DFT results

PBEsol gives HoPtBi [P4₂/mmc] a net spin moment of 1.20 μ_B/atom. PW91 gives Pb₈SSe₄Te₃ [P3m1] a calculated electronic band gap of 0.96 eV. r2SCAN gives SnGeTe2 [P4/mmm] (+3% biaxial strain in the (001) plane) a cell volume per atom of 31.3 Å3/atom. MS2 predicts that PbSi₃C₂Ge₂ [Cmm2] (remark: doubtful: it includes the strain energy of another functional's geometry) has an E_form of 0.49 eV atom⁻¹. GFN1-xTB (tight binding) predicts that Al₄NPAs₂ [R3m] (remark: without LO-TO splitting) has an ω_max(Γ) of 568 1/cm. LDA gives TiNbV2N4 [P3m1] a mean density of states in a window of roughly ±0.2 eV centred on E_F of 0.443 states/eV per atom. PBE+D3(BJ) predicts that Sb₂Se₂Te [R3̄m] (+2% (0001) biaxial strain) has a strain energy per atom of 5.334 meV/atom and a direction-averaged in-plane stress σ_ip (positive for tension) of 1.525 GPa. r2SCAN predicts that IrPt [R-3m] (+1.5% biaxial strain in the (10-10) plane) has a lowest Γ-point phonon frequency excluding acoustic modes (imaginary reported as negative) of 102.1 1/cm.